O-deficient, Ca-doped monoclinic Hf₀.₅Zr₀.₅O₂ (P21/c), 3.12% of cation sites holding Ca and 1.56% of O sites empty for charge neutrality, Zr₁₆Hf₁₅CaO₆₃ SQS supercell, one configuration, matched to the polar phase's (001) plane at -1% biaxial strain, own lowest-energy orientation
functional: HSE06 on r²SCAN+rVV10 geometries
remark: not checked against measurements
E_HOMO − E_HOMO(polar Pca2_1 film), anion-aligned: -0.08 eV
E_CBM − E_CBM(polar Pca21 film), aligned at the anions: 0.13 eV